{"formula": "Fe6CoSi", "sg": "P4/mmm, tetragonal", "xc": "r2SCAN", "modulus of elasticity in shear [GPa]": 86, "Young's modulus E [GPa]": 224}
{"formula": "Rb3Mn2Br7", "sg": "I4/mmm, tetragonal", "xc": "r2SCAN", "modulus of elasticity in shear [GPa]": 10, "Young's modulus E [GPa]": 26}
{"formula": "Fe3Co3Si2", "sg": "R3m, rhombohedral", "xc": "r2SCAN", "modulus of elasticity in shear [GPa]": 126, "Young's modulus E [GPa]": 321}
{"formula": "GaS2", "sg": "P-1, triclinic", "xc": "r²SCAN+rVV10", "modulus of elasticity in shear [GPa]": 16, "Young's modulus E [GPa]": 39}